Calculated properties

Q: What does PBEsol give for LaI (P63/mmc)?
A: The phonon-limited resistivity at 77 K by Ziman's formula is 5.41 μΩ cm, the rise of the phonon-limited resistivity with temperature at 300 K is 0.34 % per K, the Drude lifetime of the electrons at 300 K is 20.6 fs and the plasma energy in PBEsol is 3.02 eV.